First-principles data

Sc,V-codoped polar orthorhombic ZrO₂ (Pca2₁) with 3.12% Sc and 3.12% V on the cation sites, stress-free, one quasi-random Zr30ScVO64 cell, uniform polarization reversal through the tetragonal structure by r²SCAN (remark: not checked against measurements) -> end-point energy difference of the switching path (final minus initial) at fixed dopant arrangement -1.0 meV per formula unit, Psp (half the switching charge along c) 46.3 μC/cm2
β-Ga₂O₃:I (C2/m) with [I] = 3.2×10²¹ cm⁻³ (5.56% of the O sites), periodic array of neutral dopants, site beside 3 Ga (1 of them tetrahedral), at the undoped r2SCAN lattice, no spin-orbit coupling by TASK on r²SCAN geometries (remark: not checked against measurements) -> computed Eg (undoped host) 4.060 eV
aqueous-phase water attack that cleaves the Si-C bond of a low-k carbon-doped oxide model (the Si(OH)₃-CH₃ cluster), no further explicit waters, etchant at 1 mol/L, direct path with no adduct by LC-ωPBE-D3(BJ)/SMD//B3LYP-D4 (remark: this method missed its lab check) -> G(reactant complex) − G(separated reactants) at 25 °C 10.2 kJ mol⁻¹, relative free energy of the transition state with respect to the separated reactants, Si-O forms, Si-C breaks and H transfers, 25 °C 210.3 kJ mol⁻¹, G(product complex) − G(separated reactants) at 25 °C -72.3 kJ mol⁻¹
hexagonal La2O3 in P-3m1, Sn on La's site, charge -2, spin 1/2, about C1 symmetry, nucleus: O with 5 La at 2.40 to 2.83 Å, 3.41 Å from the atom with the most spin by DD-PBE0 on HSE06 geometries (remark: this charge is never the stable one) -> ¹⁷O A_iso -8.19 MHz, anisotropic ¹⁷O hyperfine coupling constant b (A∥ = a + 2b) -2.16 MHz, electric quadrupole interaction constant eQV_zz/h of O-17 1.43 MHz, Voronoi atomic spin population ρ 0.021 electrons
corundum (aluminium oxide), zirconium on the aluminum site adjacent to fluorine on the oxygen site, charge -2 by r²SCAN -> net Bader charge of one oxygen atom located 3.5 Å from the centre of the defect -1.67 e
gaseous Cu(OH)(Me-amd), name: (N,N'-dimethylacetamidinato)(hydroxo)copper by binary-encounter-Bethe (BEB) theory on G0W0 levels//ωB97X-D3(BJ) (remark: not checked against measurements) -> maximum total EI cross section 20.3 Å², electron energy at which the ionization cross section peaks 88 eV
(CH₃)₃CNH₂(ads) → CH₃C(CH₂)(CH₃)NH₂(ads) + H(ads) on Mo(110) at a CH₂CHCH₂ precoverage of 2.7 nm⁻², 1.12 nm² cell by harmonic transition-state theory on optB88-vdW//rev-vdW-DF2 (remark: the same calculation in rev-vdW-DF2 missed its lab check on clean surfaces' barriers; any barrier to entering the layer is left out; may be too fast, as any rise to the separated fragments isn't counted) -> log10(reaction probability per collision from the gas) at 300 °C, site blocking by the layer ignored -1.5
removal of NC₄H₈ from gaseous BCl₂(NC₄H₈) to leave BCl₂, ligand: pyrrolidino by CCSD(T)//ωB97X-D3(BJ) (remark: not checked against measurements) -> bond dissociation energy at 0 K 5.44 eV